Computed values

Within DFT-r2SCAN, a neutral tantalum vacancy (VTa) (site 1 of 2) in HfTa3C4 (Cmmm) (periodic cell with 32 atoms) is found to have a D(E) averaged from about 0.4 eV below to about 0.4 eV above EF of 0.218 states/eV per atom. Substitutional iron on the rhodium site (FeRh) in NbRhNi4 (F-43m) (substituted fraction x = 1/4) was studied in DFT-PBEsol, where its D(E) averaged from about 0.4 eV below to about 0.4 eV above EF equals 1.149 states/eV per atom, its spin polarization P close to the Fermi level equals -19.01 %, its net spin magnetic moment per cell equals 5.295 μ_B and its maximum site-projected spin moment equals 2.800 μ_B. Substitutional tin on the aluminum site (SnAl) (next to 12 Ag) in Ag7Al3 (P-1) (substituted fraction x = 1/9) was studied in DFT-HSE06 (remark: doubtful), where its D(E) averaged from about 0.4 eV below to about 0.4 eV above EF equals 0.231 states/eV per atom. Within DFT (LDA), a neutral tin-on-sulfur antisite (SnS) in CuSn2SeS3 (R-3m) (periodic cell with 28 atoms) is found to have a D(E) averaged from about 0.4 eV below to about 0.4 eV above EF of 0.276 states/eV per atom. Y4In3GaAl8 (I4/mmm) was studied in DFT-HSE06, where its D(E) averaged from about 0.4 eV below to about 0.4 eV above EF equals 0.310 states/eV per atom and its alloy formation enthalpy from the P4/mmm parent compounds YGaAl2 and YInAl2 equals 3.407 meV/atom. Substitutional indium on the copper site (InCu) in orthorhombic SrCuO2 (substituted fraction x = 1/8) was studied in DFT-HSE06, where its D(E) averaged from about 0.4 eV below to about 0.4 eV above EF equals 0.146 states/eV per atom. Substitutional barium on the strontium site (BaSr) (next to 12 Al, 3 Ca and 1 Sr) in Sr3CaAl8 (R3m) (substituted fraction x = 1/12) was studied in r2SCAN+SOC, where its D(E) averaged from about 0.4 eV below to about 0.4 eV above EF equals 0.503 states/eV per atom. GdNiO3 (R-3c) was studied in DFT-PBEsol (remark: doubtful), where its D(E) averaged from about 0.4 eV below to about 0.4 eV above EF equals 0.298 states/eV per atom. Within DFT (LDA), rhombohedral MoB2 is found to have a D(E) averaged from about 0.4 eV below to about 0.4 eV above EF of 0.296 states/eV per atom. Cu2HfAs2 (P-3m1) was studied in DFT-PBEsol, where its D(E) averaged from about 0.4 eV below to about 0.4 eV above EF equals 0.197 states/eV per atom. Substitutional indium on the aluminum site (InAl) in Sc2Al (P6_3/mmc) (with 25% indium) was studied in DFT-PBEsol, where its D(E) averaged from about 0.4 eV below to about 0.4 eV above EF equals 1.137 states/eV per atom. Mg2NiCu3 (R-3m) was studied in BLYP, where its D(E) averaged from about 0.4 eV below to about 0.4 eV above EF equals 0.382 states/eV per atom. Within r2SCAN+SOC, La6In2C (Fm-3m) is found to have a D(E) averaged from about 0.4 eV below to about 0.4 eV above EF of 0.920 states/eV per atom. Sc2TaV5Ru8 (I4/mmm) was studied in DFT-r2SCAN, where its D(E) averaged from about 0.4 eV below to about 0.4 eV above EF equals 1.141 states/eV per atom and its alloy formation enthalpy from the P4/mmm parent compounds ScV3Ru4 and ScTa3Ru4 equals 5.650 meV/atom. Sc2Mo2BC2 (P1) was studied in r2SCAN+D3(BJ), where its D(E) averaged from about 0.4 eV below to about 0.4 eV above EF equals 0.450 states/eV per atom. W4Ru3Ni (Fmmm) was studied in vdW-DF2, where its D(E) averaged from about 0.4 eV below to about 0.4 eV above EF equals 0.746 states/eV per atom. Substitutional iridium on the cobalt site (IrCo) in Zr5CoSb3 (P6_3/mcm) (substituted fraction x = 1/4) was studied in DFT (LDA), where its D(E) averaged from about 0.4 eV below to about 0.4 eV above EF equals 0.717 states/eV per atom. Within DFT-PBEsol, substitutional arsenic on the phosphorus site (AsP) (next to 2 Pd and 2 Si) in PdSi2P3 (Imm2) (substituted fraction x = 1/15) is found to have a D(E) averaged from about 0.4 eV below to about 0.4 eV above EF of 0.153 states/eV per atom. Ti4N3 (Cmmm) was studied in vdW-DF2, where its D(E) averaged from about 0.4 eV below to about 0.4 eV above EF equals 0.516 states/eV per atom. Mo2V2STe7 (P3m1) was studied in DFT-HSE06, where its D(E) averaged from about 0.4 eV below to about 0.4 eV above EF equals 0.266 states/eV per atom, its spin polarization P close to the Fermi level equals 11.01 % and its maximum site-projected spin moment equals 1.704 μ_B. Within DFT (LDA), substitutional selenium on the sulfur site (SeS) (site 4 of 4) in Nb6InS8 (P3) (with 12.5% selenium) is found to have a D(E) averaged from about 0.4 eV below to about 0.4 eV above EF of 0.369 states/eV per atom. A neutral thallium vacancy (VTl) in SmTl (Pm-3m) (periodic cell with 32 atoms) was studied in DFT-PBEsol, where its D(E) averaged from about 0.4 eV below to about 0.4 eV above EF equals 4.372 states/eV per atom, its spin polarization P close to the Fermi level equals 85.64 % and its maximum site-projected spin moment equals 5.761 μ_B. Within DFT-PBEsol, Ag substituting for Ge (next to 6 Pd and 3 Ti) in TiPdGe (P-62m) (1 in 9) (remark: doubtful: the average over energy may be far from the value at the Fermi level itself, and can even change the other way) is found to have a D(E) averaged from about 0.4 eV below to about 0.4 eV above EF of 0.677 states/eV per atom. A neutral copper vacancy (VCu) (4-fold site) in Cu5ZnO8 (F-43m) (periodic cell with 28 atoms) was studied in DFT-HSE06, where its D(E) averaged from about 0.4 eV below to about 0.4 eV above EF equals 0.220 states/eV per atom, its spin polarization P close to the Fermi level equals -22.35 %, its net spin magnetic moment per cell equals 16.97 μ_B and its maximum site-projected spin moment equals 1.072 μ_B.